Computed values

YAgS₂ [P2/m, no. 10] was studied in PET-OMat-S (machine-learned potential), where its bulk modulus K equals 55 GPa.

Within MACE-MPA-0+D3(BJ) (machine-learned potential), MgZn₅Te₂Se₄ [Cm, no. 8] is found to have a bulk modulus K of 54 GPa.

Within DFT (PBEsol), CaTlO₆Br [P312, no. 149] is found to have a bulk modulus K of 89 GPa.

Within PET-OMat-S (machine-learned potential), ZrIr2Ga [I4/mmm] is found to have a bulk modulus K of 205 GPa.

ordered Zn₀.₂Hg₀.₈Se [I-4, no. 82] was studied in DFT (PBEsol), where its bulk modulus K equals 54 GPa.

HfNiCuIn [F-43m, no. 216] was studied in HISS+SOC, where its bulk modulus K equals 149 GPa.

Within DFT-LDA, CdSnGeZnO4 [Pm] is found to have a bulk modulus K of 72 GPa.

Pb₃ZnSnTe₅ [R3m, no. 160] was studied in PET-OMAD-S (machine-learned potential), where its bulk modulus K equals 43 GPa.